Simulation summary

r2SCAN meta-GGA predicts that the 119Sn Mössbauer parameters of Fe₈Sn₂B₃ (Pmmn) has a Sn isomer shift relative to CaSnO₃ or SnO₂ of 1.62 mm/s, a Sn Mössbauer ΔEQ of -1.10 mm/s, an electric field gradient (EFG) Vzz at tin nuclei of 11.9 ×10²¹ V/m² and an EFG asymmetry (Sn) of 0.85.
r2SCAN meta-GGA predicts that the 119Sn Mössbauer parameters of Ca₂Ir₃Sn (R-3m) has a Sn isomer shift relative to CaSnO₃ or SnO₂ of 1.46 mm/s, a Sn Mössbauer ΔEQ of 0.87 mm/s, an electric field gradient (EFG) Vzz at tin nuclei of -10.5 ×10²¹ V/m² and an EFG asymmetry (Sn) of 0.00.
r2SCAN meta-GGA gives the 119Sn Mössbauer parameters of Ag₄Au₃Sn₂ (C2/m) a Sn isomer shift relative to CaSnO₃ or SnO₂ of 2.19 mm/s, a Sn Mössbauer ΔEQ of -0.08 mm/s, an electric field gradient (EFG) Vzz at tin nuclei of 0.96 ×10²¹ V/m² and an EFG asymmetry (Sn) of 0.33.
r2SCAN meta-GGA predicts that the 119Sn Mössbauer parameters of Pd₈SnBi₂ (C2/m) has a Sn isomer shift relative to CaSnO₃ or SnO₂ of 1.50 mm/s, a Sn Mössbauer ΔEQ of 0.53 mm/s, an electric field gradient (EFG) Vzz at tin nuclei of -6.43 ×10²¹ V/m² and an EFG asymmetry (Sn) of 0.04.
r2SCAN+rVV10 predicts that the 119Sn Mössbauer parameters of CsSnI₃ (Pnma) has a Sn isomer shift relative to CaSnO₃ or SnO₂ of 3.89 mm/s, a Sn Mössbauer ΔEQ of -0.07 mm/s, an electric field gradient (EFG) Vzz at tin nuclei of 0.81 ×10²¹ V/m² and an EFG asymmetry (Sn) of 0.67.
r2SCAN meta-GGA gives the 119Sn Mössbauer parameters of La₂MnSnO₆ (R-3) a Sn isomer shift relative to CaSnO₃ or SnO₂ of 0.20 mm/s, a Sn Mössbauer ΔEQ of -0.10 mm/s, an electric field gradient (EFG) Vzz at tin nuclei of 1.24 ×10²¹ V/m² and an EFG asymmetry (Sn) of 0.01.
r2SCAN+rVV10 gives the 119Sn Mössbauer parameters of YAg₂SnCl₈ (P2/m) a Sn isomer shift relative to CaSnO₃ or SnO₂ of 2.98 mm/s, a Sn Mössbauer ΔEQ of 0.63 mm/s, an electric field gradient (EFG) Vzz at tin nuclei of -7.23 ×10²¹ V/m² and an EFG asymmetry (Sn) of 0.56.
r2SCAN meta-GGA gives the 119Sn Mössbauer parameters of LaPt₂SnSi (P4/nmm) a Sn isomer shift relative to CaSnO₃ or SnO₂ of 1.77 mm/s, a Sn Mössbauer ΔEQ of 1.02 mm/s, an electric field gradient (EFG) Vzz at tin nuclei of -12.3 ×10²¹ V/m² and an EFG asymmetry (Sn) of 0.00.
r2SCAN meta-GGA predicts that the 119Sn Mössbauer parameters of SrAl₂Sn₂ (I4/mmm) has a Sn isomer shift relative to CaSnO₃ or SnO₂ of 2.10 mm/s, a Sn Mössbauer ΔEQ of -0.51 mm/s, an electric field gradient (EFG) Vzz at tin nuclei of 6.13 ×10²¹ V/m² and an EFG asymmetry (Sn) of 0.00.
r2SCAN meta-GGA predicts that the 119Sn Mössbauer parameters of Mg₂SnO₄ (Pbam) has a Sn isomer shift relative to CaSnO₃ or SnO₂ of 0.15 mm/s, a Sn Mössbauer ΔEQ of -0.49 mm/s, an electric field gradient (EFG) Vzz at tin nuclei of 5.46 ×10²¹ V/m² and an EFG asymmetry (Sn) of 0.68.
r2SCAN meta-GGA gives the 119Sn Mössbauer parameters of CaAgSn₂ (P4/mmm) a Sn isomer shift relative to CaSnO₃ or SnO₂ of 2.38 mm/s, a Sn Mössbauer ΔEQ of -1.29 mm/s, an electric field gradient (EFG) Vzz at tin nuclei of 15.1 ×10²¹ V/m² and an EFG asymmetry (Sn) of 0.47.
r2SCAN+rVV10 gives the 119Sn Mössbauer parameters of Ba₅Sn₂P₆ (Pbam) a Sn isomer shift relative to CaSnO₃ or SnO₂ of 1.59 mm/s, a Sn Mössbauer ΔEQ of 0.64 mm/s, an electric field gradient (EFG) Vzz at tin nuclei of -7.26 ×10²¹ V/m² and an EFG asymmetry (Sn) of 0.58.
r2SCAN meta-GGA predicts that the 119Sn Mössbauer parameters of RhAgSn₄ (I4/mcm) has a Sn isomer shift relative to CaSnO₃ or SnO₂ of 2.29 mm/s, a Sn Mössbauer ΔEQ of -0.61 mm/s, an electric field gradient (EFG) Vzz at tin nuclei of 6.92 ×10²¹ V/m² and an EFG asymmetry (Sn) of 0.61.
r2SCAN meta-GGA gives the 119Sn Mössbauer spectrum of Sr2Rh4SnBi3 (P-4m2) a Sn isomer shift relative to CaSnO₃ or SnO₂ of 1.79 mm/s, a Sn Mössbauer ΔEQ of 1.02 mm/s, an electric field gradient (EFG) Vzz at tin nuclei of -12.3 ×10²¹ V/m² and an EFG asymmetry (Sn) of 0.00.
r2SCAN+rVV10 predicts that the 119Sn Mössbauer parameters of KNaSnS₃ (Cmcm) has a Sn isomer shift relative to CaSnO₃ or SnO₂ of 1.36 mm/s, a Sn Mössbauer ΔEQ of 1.67 mm/s, an electric field gradient (EFG) Vzz at tin nuclei of -19.6 ×10²¹ V/m² and an EFG asymmetry (Sn) of 0.42.
r2SCAN meta-GGA predicts that the 119Sn Mössbauer spectrum of Ba2Pd4AlSn (P-3m1) has a Sn isomer shift relative to CaSnO₃ or SnO₂ of 1.65 mm/s, a Sn Mössbauer ΔEQ of -1.29 mm/s, an electric field gradient (EFG) Vzz at tin nuclei of 15.5 ×10²¹ V/m² and an EFG asymmetry (Sn) of 0.00.
r2SCAN+rVV10 gives the 119Sn Mössbauer parameters of Tl₂SnTeSe (P2₁/m) a Sn isomer shift relative to CaSnO₃ or SnO₂ of 2.84 mm/s, a Sn Mössbauer ΔEQ of 0.80 mm/s, an electric field gradient (EFG) Vzz at tin nuclei of -9.62 ×10²¹ V/m² and an EFG asymmetry (Sn) of 0.13.
r2SCAN meta-GGA predicts that the 119Sn Mössbauer parameters of Au₅SnSi (P4/mmm) has a Sn isomer shift relative to CaSnO₃ or SnO₂ of 2.32 mm/s, a Sn Mössbauer ΔEQ of 0.25 mm/s, an electric field gradient (EFG) Vzz at tin nuclei of -3.01 ×10²¹ V/m² and an EFG asymmetry (Sn) of 0.00.
r2SCAN+rVV10 gives the 119Sn Mössbauer parameters of Cu₂HgSnTe₂S₂ (Fmm2) a Sn isomer shift relative to CaSnO₃ or SnO₂ of 1.89 mm/s, a Sn Mössbauer ΔEQ of -0.28 mm/s, an electric field gradient (EFG) Vzz at tin nuclei of 3.24 ×10²¹ V/m² and an EFG asymmetry (Sn) of 0.38.
r2SCAN meta-GGA predicts that the 119Sn Mössbauer spectrum of Ti5TaSn2 (I4/mmm) has a Sn isomer shift relative to CaSnO₃ or SnO₂ of 1.67 mm/s, a Sn Mössbauer ΔEQ of 0.69 mm/s, an electric field gradient (EFG) Vzz at tin nuclei of -8.27 ×10²¹ V/m² and an EFG asymmetry (Sn) of 0.00.
r2SCAN meta-GGA gives the 119Sn Mössbauer parameters of Ba₂Ag₃In₄Sn (P-4m2) a Sn isomer shift relative to CaSnO₃ or SnO₂ of 2.14 mm/s, a Sn Mössbauer ΔEQ of 0.83 mm/s, an electric field gradient (EFG) Vzz at tin nuclei of -9.98 ×10²¹ V/m² and an EFG asymmetry (Sn) of 0.00.
r2SCAN+rVV10 predicts that the 119Sn Mössbauer parameters of La₄SnTe₂Se (P2/m) has a Sn isomer shift relative to CaSnO₃ or SnO₂ of 1.98 mm/s, a Sn Mössbauer ΔEQ of -0.10 mm/s, an electric field gradient (EFG) Vzz at tin nuclei of 1.17 ×10²¹ V/m² and an EFG asymmetry (Sn) of 0.49.
r2SCAN meta-GGA gives the 119Sn Mössbauer parameters of Na₄SnO₃ (Cc) a Sn isomer shift relative to CaSnO₃ or SnO₂ of 1.59 mm/s, a Sn Mössbauer ΔEQ of 1.43 mm/s, an electric field gradient (EFG) Vzz at tin nuclei of -17.1 ×10²¹ V/m² and an EFG asymmetry (Sn) of 0.18.
r2SCAN meta-GGA predicts that the 119Sn Mössbauer parameters of Y₃RuPt₂In₂Sn (Amm2) has a Sn isomer shift relative to CaSnO₃ or SnO₂ of 1.69 mm/s, a Sn Mössbauer ΔEQ of 0.18 mm/s, an electric field gradient (EFG) Vzz at tin nuclei of -2.04 ×10²¹ V/m² and an EFG asymmetry (Sn) of 0.69.